Computed values

Formula	System	Method	d_min(Si_ads-Pd_surf) [Å]	d_min(N_ads-Pd_surf) [Å]	d_min(H_ads-Pd_surf) [Å]
trisilylamine (TSA) on the bare palladium (111) surface	coverage 0.95 per nm², reacted: split into Si3NH6 (on Pd) and 3 × H (on Pd), 3 Si-H bonds opened	r2SCAN+rVV10	2.30	2.30	1.74